rhombohedral BeZn4S5 in R3m, no. 160, (11-20)-oriented surface, film thickness 7.4 Å; DFT-r2SCAN; electron affinity 3.1 eV
SrO2 in Cmcm, (100) surface, 7.7 Å film; DFT-HSE06; electron affinity 1.2 eV
monoclinic Cu2HfSe2Te in C2/m, no. 12, (110)-oriented surface, film thickness 3.8 Å; DFT-PBEsol; electron affinity 4.5 eV
SrTcO3, (110) slab, thickness ≈ 10 Å, indices referred to the ordered cell; DFT-r2SCAN; electron affinity 3.1 eV
trigonal K2CuCoH6 in P-3m1, no. 164, (11-20)-oriented surface, film thickness 11.1 Å; DFT (LDA); electron affinity 2.5 eV
Sr2PtH6 in Cmce, (110) surface, 5.1 Å film; DFT-r2SCAN; electron affinity 1.7 eV
trigonal caesium hexafluoroplatinate(IV) (Cs2PtF6) in P-3m1, no. 164, (11-20)-oriented surface, film thickness 6.2 Å; DFT-PBEsol; electron affinity 3.2 eV
KCuTe, (11-20) slab, thickness t ≈ 11 Å (ordered-cell indices), Rb substitution at the outermost K sites; DFT-HSE06; electron affinity 2.0 eV
cubic Cs2MnBr6 in Fm-3m, no. 225, (110)-oriented surface, film thickness 11.2 Å; DFT-HSE06; electron affinity 5.8 eV
trigonal CaBe2P2 in P-3m1, no. 164, (11-20)-oriented surface, film thickness 9.3 Å; rSCAN; electron affinity 2.8 eV
tetragonal Cd4SSe2Te in I-42m, no. 121, (100)-oriented surface, film thickness 15.3 Å; HISS (remark: doubtful: the cell's symmetry or starting geometry may have kept it from a lower structure); electron affinity 3.9 eV
tetragonal actinium oxybromide (AcOBr) in P4/nmm, no. 129, (100)-oriented surface, film thickness 4.3 Å; r2SCAN+D3(BJ)-ATM; electron affinity 2.1 eV
In5NP2Sb2 in R3m, (11-20) surface, 8.4 Å film; rev-vdW-DF2; electron affinity 4.5 eV
trigonal SrPtPoO6 in P312, no. 149, (11-20)-oriented surface, film thickness 10.8 Å; r2SCAN+D3(BJ); electron affinity 5.7 eV
In2S2Se in C2/c, (001) surface, 8.9 Å film; DFT-r2SCAN; electron affinity 4.6 eV
monoclinic arsenious oxide (As2O3) in P21, no. 4, freestanding sheet, number of layers: 2; HSE12; electron affinity 1.7 eV